formula & system & theory & remark & average cation–NH$_2$ bond length for NH$_2$ coordinated to 2 cations on the lower-vacuum-level face [Å] & average partial charge (Bader) on NH$_2$ attached to 2 cations on the face where the vacuum level is lower [e] & mean Bader charge of NH3 bound to no cations (at the face with the lower vacuum level) [e] & ⟨d(NH$_3$–cation)⟩ for NH$_3$ bound to 1 cation (lower-vacuum-level surface) [Å] & average net Bader charge of NH$_3$ with 1 cation neighbor at the lower-vacuum-level surface [e] & average bond length of 3-fold coordinated O at the surface with the lower vacuum level [Å] \\
\hline
substrate-free Hf$_{0.5}$Zr$_{0.5}$O$_2$ film 8 cation layers thick, cut parallel to the (110) plane of the monoclinic P21/c crystal & layered Hf/Zr ordering, 3 adsorbed NH$_3$ per face, 38 Å² surface cell & r2SCAN+rVV10 & not checked against measurements; some molecules are loosely bound and turn easily; sensitive to the arrangement of H & 2.29 & -0.62 & 0.01 & 2.36 & 0.05 & 2.11 \\